First-principles data

PBEsol gives triclinic Rb<sub>2</sub>Ga<sub>2</sub>Br<sub>5</sub>Cl (P1) a v<sub>t</sub> (polycrystal) of 0.926 km/s and an elastic-constant Debye temperature T<sub>D</sub> of 94.26 K.
PET-OMat-S (machine-learned potential) predicts that monoclinic Sn<sub>3</sub>Pb<sub>2</sub>SeTe<sub>4</sub> (C2/m) has a v<sub>t</sub> (polycrystal) of 1.686 km/s and an elastic-constant Debye temperature T<sub>D</sub> of 174.7 K.
PET-OMat-S (machine-learned potential) predicts that Mg4ZnS2SeTe2 (Cm) has a v<sub>t</sub> (polycrystal) of 2.278 km/s and an elastic-constant Debye temperature T<sub>D</sub> of 252.7 K.
PBEsol gives monoclinic Tl<sub>2</sub>ZrCl<sub>4</sub>I<sub>2</sub> (C2/m) a v<sub>t</sub> (polycrystal) of 0.963 km/s and an elastic-constant Debye temperature T<sub>D</sub> of 101.7 K.
r2SCAN predicts that InGaAl3N5 (Imm2) has a v<sub>t</sub> (polycrystal) of 4.637 km/s and an elastic-constant Debye temperature T<sub>D</sub> of 680.0 K.
PBEsol gives tetragonal BaNi<sub>2</sub>Ge<sub>2</sub>O<sub>7</sub> (I4/mmm) (remark: not the ground state) a v<sub>t</sub> (polycrystal) of 3.679 km/s and an elastic-constant Debye temperature T<sub>D</sub> of 554.6 K.
PET-MAD-S 1.6 (machine-learned potential) predicts that monoclinic Be<sub>2</sub>Zn<sub>4</sub>S<sub>2</sub>Te<sub>3</sub>Se (C2) has a v<sub>t</sub> (polycrystal) of 2.633 km/s and an elastic-constant Debye temperature T<sub>D</sub> of 309.3 K.
PET-OMat-S+D3(BJ) (machine-learned potential) gives orthorhombic Li<sub>2</sub>AcBSe<sub>2</sub>S<sub>2</sub> (Fmm2) a v<sub>t</sub> (polycrystal) of 2.440 km/s and an elastic-constant Debye temperature T<sub>D</sub> of 302.4 K.
PBEsol predicts that tetragonal Mg-Sc-Fe-Co compound MgSc<sub>3</sub>FeCo (I4/mmm) has a v<sub>t</sub> (polycrystal) of 3.136 km/s and an elastic-constant Debye temperature T<sub>D</sub> of 401.9 K.
Stillinger-Weber (force field) predicts that monoclinic Cd<sub>4</sub>Hg<sub>2</sub>S<sub>3</sub>Te<sub>2</sub>Se (Cm) has a v<sub>t</sub> (polycrystal) of 2.006 km/s and an elastic-constant Debye temperature T<sub>D</sub> of 219.2 K.
PBEsol gives monoclinic ordered Mg<sub>0.75</sub>Cd<sub>0.25</sub>Se (Cm) a v<sub>t</sub> (polycrystal) of 1.925 km/s and an elastic-constant Debye temperature T<sub>D</sub> of 216.1 K.
PBEsol predicts that orthorhombic cadmium aluminum indium oxide CdAlInO<sub>4</sub> (Imma) has a v<sub>t</sub> (polycrystal) of 3.077 km/s and an elastic-constant Debye temperature T<sub>D</sub> of 447.9 K.